{"formula": "InSnTe₂", "sg": "P4/mmm, #123", "case": "(114) surface plane", "xc": "DFT (r2SCAN)", "surface energy σ [J m⁻²]": 0.24}
{"formula": "Hf₃P", "sg": "I4̄, #82", "case": "(301) surface plane", "xc": "DFT (r2SCAN)", "surface energy σ [J m⁻²]": 2.06}
{"formula": "Er₄Ir₇Ga₆", "sg": "Im3̄m, #229", "case": "(110) surface plane", "xc": "DFT (r2SCAN)", "surface energy σ [J m⁻²]": 1.76}
{"formula": "Ta₈Ni₇B₆", "sg": "P6̄, #174", "case": "(101̄0) surface plane, NSP calculation", "xc": "DFT (r2SCAN)", "surface energy σ [J m⁻²]": 2.39}